Computed values

1. MgP2SnS6, sheet: LDA electron affinity χ 4.16 eV
2. HfSe<sub>2</sub>, 2D sheet, ε<sub>biax</sub> = +1.6% in plane: LDA electron affinity χ 5.20 eV
3. CuAlTe<sub>2</sub>, 2D sheet: PBEsol electron affinity χ 3.41 eV
4. PbFI, 2D sheet, ε<sub>biax</sub> = +0.75% in plane: PBEsol electron affinity χ 4.28 eV
5. PbCdBr<sub>4</sub>, 2D sheet, ε<sub>biax</sub> = -0.5% in plane: PBE electron affinity χ 3.87 eV
6. NaAlI4, sheet: RPBE electron affinity χ 4.13 eV
7. GeSe, sheet: PW91 electron affinity χ 3.46 eV
8. WSSe, 2D sheet: r2SCAN (remark: doubtful) electron affinity χ 3.49 eV
9. PbSnO<sub>2</sub>, 2D sheet, uniaxial strain ε<sub>xx</sub> = -1.5%, x ∥ shortest lattice vector: PBEsol (remark: doubtful) electron affinity χ 3.16 eV
10. MoO<sub>3</sub>, 2D sheet: PBEsol electron affinity χ 6.65 eV
11. Mo3WS8, sheet, +3.2% biaxial strain in its plane: LDA electron affinity χ 4.77 eV
12. ScSbSe<sub>2</sub>Te, 2D sheet, ε<sub>biax</sub> = +1% in plane: PBE (remark: doubtful) electron affinity χ 4.99 eV
13. BiSb<sub>3</sub>S<sub>6</sub>, 2D sheet, ε<sub>biax</sub> = +0.8% in plane: PW91 electron affinity χ 5.16 eV
14. As, sheet: LDA (remark: doubtful: it relaxed to a cell whose proportions differ from the given one's by over 8%) electron affinity χ 3.77 eV
15. HfSSe, 2D sheet: PBE electron affinity χ 5.01 eV
16. InGaS2, sheet: HSE06@PBE (remark: doubtful) electron affinity χ 4.15 eV